First-principles data

hydroxylated α-phase Al2O3(0001) at 15.3 bridging OH per nm², reaction O-H* + O-La(OH)2* → (O)2La(OH)* + H2O (condensation; following O-H* + LaCp3 → O-La(C5H5)2* + CpH and then O-La(C5H5)2* + H2O → O-La(C5H5)(OH)* + CpH and then O-La(C5H5)(OH)* + H2O → O-La(OH)2* + CpH; the grafted La is bonded to one O and two OH of the surface), 1.37 nm² cell; r2SCAN+rVV10 (remark: charges from the smooth valence density); Bader charge of the reacting H atom at the transition state: 0.64 e; Bader charge of the reacting La atom at the transition state: 2.20 e